DFT results

An O atom (bonded to 1 In, 1 Ga and 2 Zn; 3.35 Å from the defect) at an O vacancy with one H 2.4 Å away (charge -1; as H on metal; the missing O was bonded to 2 In, 1 Ga and 1 Zn; the metals nearest to the vacant site are In at 1.7 Å, Ga at 1.9 Å, Zn at 2.3 Å, In at 2.6 Å and Zn at 3.4 Å) in a-In–Ga–Zn–O with cation ratio In:Ga:Zn = 1:3:6 was studied in DFT (r2SCAN) (remark: such values missed their lab check; a learned potential made the glass; it may ionize in a larger cell; metals trap two of the electrons, and in HSE06 such forms are almost never as stable as charge +1; the sign means little, as η is near 1), where its quadrupole coupling C_Q of ¹⁷O equals -1.91 MHz and its field-gradient asymmetry η equals 0.90. Within rev-vdW-DF2 on r²SCAN+rVV10 geometries, the reaction Ge-Se + HF → Ge-F + H-Se of one molecule with one Ge-Se bond in a-GeSe (attack at the Ge of one GeSe4 unit, 2.4 Å bond taken as typical, leaving Se shared by 2 Ge with a bridging angle of 98°) (remark: the same calculation in r2SCAN+rVV10 missed its lab check on reaction energies; a learned potential made the glass) is found to have a reaction energy (from the free gas and the empty glass, negative if favourable) of 0.73 eV. Within DFT-PBEsol, Fe2 cluster adsorbed on monolayer MoSe2 (lowest-energy geometry found, no chemical reaction with the support) (remark: the same calculation in r2SCAN+rVV10 missed its lab check; rests on an intact structure that is metastable against reacting with the surface; the flat form isn't level) is found to have a binding energy per atom against isolated adatoms (positive if bound) of 0.13 eV, an energy to detach one atom as an isolated adatom of 0.27 eV, an energy per atom relative to the bulk metal of 3.12 eV and a binding energy per atom against free atoms (positive if bound) of 2.54 eV. an Al3Ta(101) slab [#139] (D022 structure, 17.5 Å slab, with a stepped cut in a cell of 5.04 × 7.40 Å at 73°) was studied in DFT (r2SCAN) (remark: r2SCAN probably overstates the clean faces' magnetism), where its work function equals 4.38 eV. Measurements on Al3Ta (phase not stated) find a work function of 3 eV (1500 K, approximate). The reaction (O)2ZrCl2* + H2O → (O)2ZrCl(OH)* + HCl (co-reactant's ligand exchange; following O-H* + ZrCl4 → O-ZrCl3* + HCl and then O-H* + O-ZrCl3* → (O)2ZrCl2* + HCl; the grafted Zr is bonded to two O and one OH of the surface) on amorphous SiO2 with 4.1 OH per nm² (1.45 nm² cell) was studied in HSE06-D3(BJ)//r²SCAN+rVV10 (remark: one patch of a glass that a learned potential made), where its computed gap of the thin slab with its surface states (before the step) equals 6.57 eV, its highest occupied level of the slab (before the step, relative to vacuum) equals -9.19 eV, its lowest unoccupied level of the slab (before the step, relative to vacuum) equals -2.61 eV, its computed gap of the thin slab with its surface states (at the transition state) equals 6.48 eV, its computed gap of the thin slab with its surface states (after the step, with any gaseous product gone) equals 7.05 eV and its highest occupied level of the slab (after the step, with any gaseous product gone, relative to vacuum) equals -9.15 eV. Within r²SCAN+rVV10//rev-vdW-DF2, CHC(ads) on Ir(100) (in-plane cell area 1.19 nm²) (remark: the surface itself rearranges; a forced packing, past saturation) is found to have a mean formation energy per adsorbate (10.1 per nm², against CH4(g) and H2(g)) of 3.18 eV. Within r²SCAN+rVV10, an adatom of H on free-standing monolayer BiOCl (remark: the same atoms are lower as another defect; not checked against measurements) is found to have a binding energy of the free neutral atom to the sheet (positive if bound) of 0.13 eV. Within HSE06 on r²SCAN+rVV10 geometries, a free-standing (100) film of 6 cation layers cut from monoclinic (P21/c) HfO2 (with 1 × (3 O replaced by 2 N) on each face per 27 Å² cell) (remark: not checked against measurements; the k-mesh can miss a band edge) is found to have an ionisation energy (mean of both faces) of 6.10 eV and an electron affinity (mean of both faces) of 2.49 eV.